Simulation summary

methylated amorphous SiO2 (a model of SiOCH), with 2.8 Si-CH3 and 1.4 OH per nm², dicarbonyl(cyclopentadienyl)(ethyl)ruthenium adsorbed on a full inhibitor layer of bis(dimethylamino)dimethylsilane (bound by SiMe2(NMe2)2 + H* → SiC4H12N* + C2H7N; 0.7 per nm²), 1.45 nm² cell by r²SCAN+rVV10 (remark: one patch of a glass that a learned potential made; the slab may have a lower form) => shortest H(molecule)–H(surface) distance 2.21 Å, precursor Ru height relative to the top of the undisturbed layer (highest heavy atom) 0.5 Å, adsorbate net charge from Bader analysis 0.00 e
AlN(0001) with θ(NH2) = 0.75 and θ(NH3) = 0.25 on top-layer Al, holding the chemisorbed fragment from N-H* + MoO2Cl2 → N-MoO2Cl* + HCl, H2 adsorbed, A = 1.00 nm² per cell by r²SCAN+rVV10 (remark: the polar slab has an unscreened field; the precursor's own reaction is doubtful; the reference surface relaxed to a lower form) => shortest H(molecule)–H(surface) distance 2.38 Å, adsorbate net charge from Bader analysis 0.00 e